DFT results

According to r²SCAN+rVV10, Ta,N-codoped polar orthorhombic ZrO2 (Pca2₁) with Ta on 6.25% of cation sites and N on 3.12% of anion sites (stress-free, one quasi-random Zr30Ta2O62N2 cell) has an average length of bonds to N of 2.106 Å.